Simulation summary

According to r2SCAN, an N vacancy in a stack of orthorhombic Hf0.5Zr0.5O2 between TiN(111) electrodes (depth in electrode 1.2 Å (from interface 1), coordination 6 Ti, sheet density 6.3×10¹³ cm⁻²) (remark: one site in one model) has a shortest Ti-Ti distance across the vacancy of 2.93 angstrom.